DFT results

tetragonal Ga₃Pd₄Ba₂Si [P4̄m2]; r2SCAN meta-GGA; mean Bader charge (Ba) 1.26 e; mean Bader charge (Pd) -0.82 e; mean Bader charge (Ga) 0.22 e; mean Bader charge (Si) 0.09 e
tetragonal RuVTa [P4/nmm]; r2SCAN meta-GGA; mean Bader charge (Ta) 0.65 e; mean Bader charge (V) 0.61 e; mean Bader charge (Ru) -1.26 e
orthorhombic MnSr₂BaSe₄ [Cmcm]; r2SCAN+rVV10; mean Bader charge (Ba) 1.49 e; mean Bader charge (Sr) 1.49 e; mean Bader charge (Mn) 1.04 e; mean Bader charge (Se) -1.38 e
Zr3CoNi [C2/m]; r2SCAN meta-GGA; mean Bader charge (Zr) 1.10 e; mean Bader charge (Co) -1.73 e; mean Bader charge (Ni) -1.56 e
hexagonal Co₁₁Y₃B₄ [P6/mmm]; r2SCAN meta-GGA; mean Bader charge (Y) 1.65 e; mean Bader charge (Co) -0.26 e; mean Bader charge (B) -0.51 e
V6IrAs [Pm-3]; r2SCAN meta-GGA; mean Bader charge (V) 0.66 e; mean Bader charge (Ir) -2.46 e; mean Bader charge (As) -1.51 e
rhombohedral Bi₂Ni₃S₂ [R3̄m]; r2SCAN meta-GGA; mean Bader charge (Ni) 0.16 e; mean Bader charge (Bi) 0.52 e; mean Bader charge (S) -0.76 e
monoclinic C₇H₁₁NO₇ [P2₁]; r2SCAN+rVV10; mean Bader charge (C) 0.84 e; mean Bader charge (H) 0.36 e; mean Bader charge (O) -1.24 e; mean Bader charge (N) -1.17 e
KLu2CuS4 [Cmcm]; r2SCAN meta-GGA; mean Bader charge (K) 0.82 e; mean Bader charge (Lu) 1.99 e; mean Bader charge (Cu) 0.44 e; mean Bader charge (S) -1.31 e
C12H8Br2CoN4 [Pnnm]; r2SCAN+rVV10; mean Bader charge (Co) 1.18 e; mean Bader charge (C) 0.36 e; mean Bader charge (N) -1.30 e; mean Bader charge (H) 0.11 e; mean Bader charge (Br) -0.61 e
Y2Rh5AgGe2 [P4/mbm]; r2SCAN meta-GGA; mean Bader charge (Y) 1.75 e; mean Bader charge (Rh) -0.69 e; mean Bader charge (Ag) -0.16 e; mean Bader charge (Ge) 0.05 e
tetragonal Au₉Pd₂Mn [P4/mmm]; r2SCAN meta-GGA; mean Bader charge (Mn) 1.11 e; mean Bader charge (Pd) 0.06 e; mean Bader charge (Au) -0.14 e
Au3TaTe4 [P-43m]; r2SCAN+rVV10; mean Bader charge (Au) -0.40 e; mean Bader charge (Ta) 1.45 e; mean Bader charge (Te) -0.07 e
orthorhombic Ag₃Ni₂Y₂ [Cmmm]; r2SCAN meta-GGA; mean Bader charge (Y) 1.64 e; mean Bader charge (Ni) -1.01 e; mean Bader charge (Ag) -0.42 e
MoMnFe4 [F-43m]; r2SCAN meta-GGA; mean Bader charge (Mo) 0.35 e; mean Bader charge (Mn) 0.48 e; mean Bader charge (Fe) -0.21 e
cubic RhV₆Si [Pm3̄]; r2SCAN meta-GGA; mean Bader charge (V) 0.58 e; mean Bader charge (Rh) -2.03 e; mean Bader charge (Si) -1.46 e
trigonal CsGdS₂O₈ [P3̄]; r2SCAN meta-GGA; mean Bader charge (Cs) 0.93 e; mean Bader charge (Gd) 2.33 e; mean Bader charge (S) 4.11 e; mean Bader charge (O) -1.44 e
tetragonal Pd₂NaGe₂ [I4/mmm]; r2SCAN meta-GGA; mean Bader charge (Na) 0.84 e; mean Bader charge (Pd) -0.48 e; mean Bader charge (Ge) 0.07 e
monoclinic ZnCdSe₂ [Cm]; r2SCAN+rVV10; mean Bader charge (Cd) 0.80 e; mean Bader charge (Zn) 0.83 e; mean Bader charge (Se) -0.82 e
orthorhombic La₃TlS₆ [Cmc2₁]; r2SCAN+rVV10; mean Bader charge (Tl) 0.92 e; mean Bader charge (La) 1.95 e; mean Bader charge (S) -1.13 e
orthorhombic Al₉Pd₄Y₁₁ [Cmmm]; r2SCAN meta-GGA; mean Bader charge (Y) 1.48 e; mean Bader charge (Pd) -1.84 e; mean Bader charge (Al) -0.99 e
trigonal CeP₂O₆F₂ [P3̄m1]; r2SCAN+rVV10; mean Bader charge (Ce) 2.63 e; mean Bader charge (P) 3.91 e; mean Bader charge (O) -1.46 e; mean Bader charge (F) -0.84 e
triclinic Pt₂Rh₂Mo₃ [P1̄]; r2SCAN meta-GGA; mean Bader charge (Mo) 0.78 e; mean Bader charge (Rh) -0.37 e; mean Bader charge (Pt) -0.80 e
orthorhombic Sr₂Li₃Br₇ [Cmc2₁]; r2SCAN+rVV10; mean Bader charge (Li) 0.91 e; mean Bader charge (Sr) 1.60 e; mean Bader charge (Br) -0.85 e
monoclinic ScYTe₃ [P2₁/m]; r2SCAN+rVV10; mean Bader charge (Y) 1.82 e; mean Bader charge (Sc) 1.70 e; mean Bader charge (Te) -1.17 e
cubic Zr₄As₃ [I4̄3d]; r2SCAN meta-GGA; mean Bader charge (Zr) 1.31 e; mean Bader charge (As) -1.75 e
trigonal SnGaAsO₆ [P3̄1c]; r2SCAN meta-GGA; mean Bader charge (Ga) 2.04 e; mean Bader charge (Sn) 2.65 e; mean Bader charge (As) 2.92 e; mean Bader charge (O) -1.27 e
Sc4MoAl3 [I4/mmm]; r2SCAN meta-GGA; mean Bader charge (Sc) 1.35 e; mean Bader charge (Mo) -1.68 e; mean Bader charge (Al) -1.24 e
Ba2As2TeO9 [P-1]; r2SCAN meta-GGA; mean Bader charge (Ba) 1.69 e; mean Bader charge (As) 2.78 e; mean Bader charge (Te) 2.45 e; mean Bader charge (O) -1.27 e
monoclinic Al₅Ga₅Ag₂ [C2/m]; r2SCAN meta-GGA; mean Bader charge (Ag) -0.91 e; mean Bader charge (Ga) -0.34 e; mean Bader charge (Al) 0.70 e
cubic SnIrFeHf [F4̄3m]; r2SCAN meta-GGA; mean Bader charge (Hf) 1.60 e; mean Bader charge (Fe) -0.17 e; mean Bader charge (Ir) -1.73 e; mean Bader charge (Sn) 0.30 e
rhombohedral Sn₃BiTe₄ [R3̄m]; r2SCAN+rVV10; mean Bader charge (Bi) 0.59 e; mean Bader charge (Sn) 0.63 e; mean Bader charge (Te) -0.62 e